First-principles data

[DFT (r2SCAN)] tetragonal Cu₂InGaS₄ [I4̄, no. 82]: specific heat at constant volume at 298 K = 0.412 kJ/(kg K)
[DFT (r2SCAN)] monoclinic SRO [P2₁/m, no. 11]: specific heat at constant volume at 298 K = 0.414 kJ/(kg K)
[DFT (r2SCAN)] NaSm3GeS7 [P63]: specific heat at constant volume at 298 K = 0.354 kJ/(kg K)
[r2SCAN+U] orthorhombic Ba₂FeInO₅ [Cmc2₁, no. 36]: specific heat at constant volume at 298 K = 0.361 kJ/(kg K)
[DFT (r2SCAN)] foordite tin niobate: specific heat at constant volume at 298 K = 0.435 kJ/(kg K)
[DFT (r2SCAN)] Ga2AlCrS6 [C2/c]: specific heat at constant volume at 298 K = 0.531 kJ/(kg K)
[DFT (r2SCAN)] monoclinic BaCrTeO₆ [C2, no. 5]: specific heat at constant volume at 298 K = 0.403 kJ/(kg K)
[r2SCAN+U] Mg6NiMnO8 [P4/mmm]: specific heat at constant volume at 298 K = 0.787 kJ/(kg K)
[DFT (r2SCAN)] monoclinic CaNb₂O₃(PO₄)₂ [C2/c, no. 15]: specific heat at constant volume at 298 K = 0.586 kJ/(kg K)
[DFT (r2SCAN)] RuSbS [P21/c]: specific heat at constant volume at 298 K = 0.262 kJ/(kg K)
[r2SCAN+U] ZrVF6 [Fm-3m]: specific heat at constant volume at 298 K = 0.654 kJ/(kg K)
[r2SCAN+rVV10] orthorhombic K₄SnTe₂Se₂ [Pnma, no. 62]: specific heat at constant volume at 298 K = 0.318 kJ/(kg K)